AlPb2 (I4/mmm) by DFT-PBE => volume per atom 27.7 Å3/atom
Al4YBN6 (P3m1), under 6 GPa by DFT-PBE => volumetric change -3.198 %
CuAgBr2 (R3m) by GFN1-xTB (tight binding) (remark: doubtful) => harmonic average of the effective mass of holes over crystal directions 2.590 mₑ
Mn2PtPd (Pmmm), +2.4% uniaxial strain along [100] by DFT-PBE => magnetic moment 0.00 μB/atom
Sc5YN6 (P-3m1) by MACE-MPA-0 (machine-learned potential) (remark: without LO-TO splitting) => highest-frequency Γ mode without LO–TO splitting 636 1/cm
Pb2RbPBr2 (P-6m2) by DFT-PBE => formation energy per atom -0.81 eV atom⁻¹
NbCrS2Se2 (P2/m), under uniaxial strain of -1.2% in the [010] direction by rev-vdW-DF2 => magnetic moment 0.40 μB/atom
BiCl3, sheet, -0.8% uniaxial strain in its plane, at right angles to a shortest lattice vector by DFT-HSE06 => calculated band-gap energy 4.31 eV
Cu3Au-type Cu3Pd, biaxial ε∥ = -1%, (001) plane by WC+SOC => calculated band-gap energy 0.00 eV [experiment: unstrained Cu3Pd (Fm-3m): band gap 0 eV (a metal, no gap)]
Ga4B3P7 (Cm) by DFT-PBE => length of lattice vector a 15.85 Å, unit cell dimension b 3.566 Å, unit cell dimension c 8.828 Å, D_calc 3.804 g cm⁻³, mean NN distance 2.112 Å, conventional unit cell angle β 112.5 deg
ZrSiC2 (P6_3mc) by SevenNet-0 (machine-learned potential) => C44 41.31 GPa, Hill-averaged Poisson ratio 0.349, longitudinal sound velocity vl (polycrystalline) 7.726 km/s, vt (polycrystal) 3.722 km/s, θD from the mean sound velocity 524.7 K
perovskite potassium trifluoromagnesate by DFT-HSE06 => calculated band-gap energy 9.53 eV